First-principles data

Crystal; Theory; Remark; Bond dissociation energy at 0 K [eV]
gas-phase dissociation Mo(NtBu)2F2 → Mo(NtBu)2F + F; B2GP-PLYP-D3(BJ)//ωB97X-D3(BJ); not checked against measurements; 5.69
the gas-phase dissociation Al(SiMe3)Cl → Al(SiMe3) + Cl; CCSD(T)//ωB97X-D3(BJ); not checked against measurements; 3.95
gas-phase dissociation LaCl3(NHMe2) → LaCl2(NHMe2) + Cl; r²SCAN-D4//ωB97X-D3(BJ); not checked against measurements; 5.58
gas-phase RhI₄ fragmenting into RhI₃ and atomic iodine; r²SCAN-D4//ωB97X-D3(BJ); "not checked against measurements; a ground state's spin is unsure"; 1.79
the gas-phase dissociation GeCl2(OH)2 → GeCl2(OH) + OH; PBE0-D3(BJ)//ωB97X-D3(BJ); not checked against measurements; 4.08
gas-phase ZrF₄(PH₃) fragmenting into ZrF₃(PH₃) and atomic fluorine; ωB97M-V//ωB97X-D3(BJ); not checked against measurements; 6.72
gas-phase dissociation Sn(OtBu)2 → Sn(OtBu) + OtBu; ωB97M-V//ωB97X-D3(BJ); not checked against measurements; 3.57
the gas-phase dissociation IrBr → Ir + Br; ωB97M-V//ωB97X-D3(BJ); "not checked against measurements; includes a large, rough spin-orbit shift"; 3.05